At the HSE06 level, MnPt2 (Immm) (remark: not the ground state) shows a volume of 15.4 Å³ per atom.
According to PBEsol, Ru2B (Pnnm, No. 58) has a density of states within about 0.4 eV of the Fermi level of 0.884 states/eV per atom and a highest zone-centre vibration of the computed cell of 683.2 cm⁻¹.